Simulation summary

At the PBEsol on rescaled r²SCAN geometries level, a freestanding (100) thin film (t = 3.9 nm) of cubic AlPt (P213, #198) (32 atomic layers, both faces Al/Pt-terminated and cut 0.92 Å above the next Al/Pt layer) (remark: this method missed its lab check on elements' work functions) shows an electron work function of 4.57 eV. According to rev-vdW-DF2, HCOOH coadsorbed with EtCp on Ir(111) (EtCp preadsorbed at 1.2 nm⁻²) (1.61 nm² cell) (remark: this method missed its lab check on clean surfaces; the clean surface's cell may differ in width) has a weakening of adsorption relative to the clean surface (positive if weaker) of 0.10 eV. According to DFT-r2SCAN, a Zn atom (bonded to 4 O; 3.83 Å from the defect) at an O vacancy (charge +2; the missing O was bonded to 2 In and 2 Zn; nearest metals Zn at 2.0 Å, In at 2.4 Å, Zn at 2.6 Å, In at 2.9 Å and Zn at 3.3 Å) in amorphous oxide of In and Zn in the atomic ratio 1:5 (remark: such values missed their lab check; a learned potential made the glass) has a ⁶⁷Zn C_Q of 20.5 MHz and a quadrupolar asymmetry of 0.70. At the ωB97X-D3(BJ) level, the product complex for the gas-phase abstraction reaction Nb(CH3O)5 + O → Nb(CH3O)4(HCHO) + OH (triplet) shows a C–H separation for the bond that undergoes scission in the reaction of 2.43 angstrom, a Mayer bond order of the C–H bond broken in the reaction of 0.06, an O–H separation for the bond created by the reaction of 0.97 angstrom and an O-H Mayer bond order (bond formed by the reaction) of 0.93. At the r²SCAN ΔSCF on r²SCAN+rVV10 geometries level, a C atom (in C5H7O2; bonded to H and 2 C, and to C of the surface) of reacted acetylacetone (enol) (split into C5H7O2 (on C and Si) and H (on C)) on bare 4H-SiC(11-20) (coverage 0.93 per nm²) (remark: other products may be lower) shows a C 1s binding energy (referenced to the vacuum level of the adsorbate-free surface, calibrated to one measured line) of 289.75 eV, a C 1s core-level shift with respect to the substrate line of 1.94 eV, an initial-state C 1s chemical shift referenced to the substrate signal of 1.13 eV and a C 1s XPS shift due to final-state effects, measured from the substrate's own peak of 0.81 eV. At the optB88-vdW//rev-vdW-DF2 level, CoCl2 adsorbed on Al/Co-terminated CoAl(110) precovered with 6.6 Cl per nm² (0.91 nm² cell) (remark: the same calculation in rev-vdW-DF2 missed its lab check on clean surfaces) shows a chemisorption or physisorption energy (negative if bound) of -2.01 eV. According to PBEsol ΔSCF on r²SCAN+rVV10 geometries, an O atom (bonded to C; O-C 1.15 Å) of intact adsorbed Mo(CO)6 on bare hexagonal La2O3(0001) (coverage 0.83 per nm²) (remark: its lab check passed, but had no case like this; the substrate's O line converged slowly; a bond of the surface opens; a little less sure, as it converged slowly) has an O 1s core-level shift with respect to the substrate line of 3.91 eV. According to r²SCAN ΔSCF on r²SCAN+rVV10 geometries, an O atom (in C5HF6O2; bonded to C) of reacted hexafluoroacetylacetone (enol) (split into C5HF6O2 (on Zn) and H (on O)) on hydroxylated ZnO(10-10) surface of wurtzite with 3.0 terminal OH, 3.0 bridging OH and 3.0 H2O molecules per nm² (coverage 0.75 per nm²) (remark: not checked against measurements; other products may be lower) has a core-level O 1s binding-energy shift relative to O bonded to C in gaseous Hhfac of -2.30 eV, an initial-state part of the O 1s shift (relative to O bonded to C in gaseous Hhfac) of -0.89 eV and a final-state (screening) contribution to the O 1s core-level binding-energy shift relative to O bonded to C in gaseous Hhfac of -1.41 eV.